With r2SCAN, we obtain for the Zn_In defect in Fe7InN2 in No. 225 (1 out of 4) (remark: doubtful) a cell spin magnetic moment of 70.6 μB.

Calculations on the Ni_Cr defect in AgCrTiS4 in No. 10 (1 out of 4) with HSE06 yield a cell spin magnetic moment of 10 μB and a largest atomic spin magnetic moment of 2.914 μB.

With r2SCAN+D3(BJ)-ATM, we obtain for P substituting for O in MgCdZn2O4 in I-4 (1 in 16) (remark: doubtful) a cell spin magnetic moment of 0.333 μB and a largest atomic spin magnetic moment of 0.121 μB.

With LDA, we obtain for the O_F defect in BaPbF6 in No. 166 (doped with 8.33% oxygen) a cell spin magnetic moment of 1 μB and a largest atomic spin magnetic moment of 0.833 μB.

With LAK, we obtain for the Va_Sb^{0} defect in SrSbO2Cl in No. 63 (calculated in a cell of 30 atoms) a cell spin magnetic moment of 1 μB and a largest atomic spin magnetic moment of 0.138 μB.

With PBEsol, we obtain for the Cd_In defect (site 4 of 5) in In5GaP2Sb4 in No. 25 (1 out of 10) (remark: doubtful) a cell spin magnetic moment of 0.184 μB and a largest atomic spin magnetic moment of 0.038 μB.

With r2SCAN, we obtain for the H_i^{0} defect in AgCo2GaF8 in No. 65 (calculated in a cell of 24 atoms) (remark: not the ground state) a cell spin magnetic moment of 11 μB and a largest atomic spin magnetic moment of 2.501 μB.

With r2SCAN, we obtain for the Ru_Ta defect in BaTa2O6 in No. 162 (doped with 16.7% ruthenium) a cell spin magnetic moment of 3.001 μB and a largest atomic spin magnetic moment of 2.111 μB.

With WC, we obtain for Cu substituting for Zn in Mg2ZnSSe2 in Cmc21 (1 in 8) a cell spin magnetic moment of 0.990 μB and a largest atomic spin magnetic moment of 0.325 μB.

Calculations on the Rh_Ni defect in Ba3NiO4 in No. 167 (1 out of 4) with r2SCAN yield a cell spin magnetic moment of 7 μB and a largest atomic spin magnetic moment of 1.401 μB.

Calculations on the Co_Sn defect in chalcopyrite ZnSnP2 (1 out of 8) with PBEsol yield a cell spin magnetic moment of 0.996 μB and a largest atomic spin magnetic moment of 0.646 μB.

Calculations on the Hg_Al defect in AlSCl in No. 11 (1 out of 8) with LDA yield a cell spin magnetic moment of 0.998 μB and a largest atomic spin magnetic moment of 0.290 μB.

With PBEsol, we obtain for the Cl_S defect in Na2HSI in No. 11 (1 out of 8) a cell spin magnetic moment of 1 μB.

With r2SCAN, we obtain for Au substituting for Si in Mg2SiO4 in Cmc21 (1 in 10) (remark: doubtful: the cell isn't fully relaxed) a cell spin magnetic moment of 1 μB and a largest atomic spin magnetic moment of 0.403 μB.

With PBEsol, we obtain for the F_O defect in Ba2TiSnO6 in No. 225 (1 out of 24) (remark: doubtful: the cell isn't fully relaxed) a cell spin magnetic moment of 0.494 μB and a largest atomic spin magnetic moment of 0.114 μB.

Calculations on the Ba_Li^{0} defect in NaLiBa2H6 in No. 123 (calculated in a cell of 40 atoms) with LDA (remark: doubtful) yield a cell spin magnetic moment of 0.023 μB and a largest atomic spin magnetic moment of 0.001 μB.

Calculations on the Si_P defect in ordered AlP0.125As0.875 in No. 146 (1 out of 4) with vdW-DF2 (remark: doubtful) yield a cell spin magnetic moment of 0.250 μB and a largest atomic spin magnetic moment of 0.069 μB.

With DD-r2SCANH, we obtain for the Va_K^{0} defect in K2LiAs in No. 63 (calculated in a cell of 32 atoms) (remark: doubtful) a cell spin magnetic moment of 1 μB.

Calculations on a vanadium dopant on a ruthenium site in B20 RuSi (1 out of 16) with PBEsol (remark: doubtful: the moment doesn't fit the electron count, so bands are partly filled on this k-mesh) yield a cell spin magnetic moment of 0.878 μB and a largest atomic spin magnetic moment of 0.588 μB.

With r2SCAN, we obtain for the Gd_Nb defect in Mg3Nb6O11 in No. 164 (1 out of 12) (remark: doubtful) a cell spin magnetic moment of 5.15 μB and a largest atomic spin magnetic moment of 6.671 μB.

With AM05, we obtain for the Cl_C defect in 3C-SiC in No. 216 (1 out of 27) (remark: doubtful) a cell spin magnetic moment of 0.006 μB and a largest atomic spin magnetic moment of 0.000 μB.

With PBEsol, we obtain for the C_O defect in cubic inverse perovskite Ca3GeO (doped with 25% carbon) (remark: doubtful: the moment doesn't fit the electron count, so bands are partly filled on this k-mesh) a cell spin magnetic moment of 0.889 μB and a largest atomic spin magnetic moment of 0.357 μB.

With LDA, we obtain for the Te_Br defect (site 1 of 2) in Na2AgSbBr6 in No. 146 (1 out of 24) (remark: doubtful: the moment doesn't fit the electron count, so bands are partly filled on this k-mesh) a cell spin magnetic moment of 0.899 μB and a largest atomic spin magnetic moment of 0.601 μB.

Calculations on the S_Cl defect in Rb4AuI2Cl in No. 10 (1 out of 4) with PBEsol yield a cell spin magnetic moment of 1 μB and a largest atomic spin magnetic moment of 0.843 μB.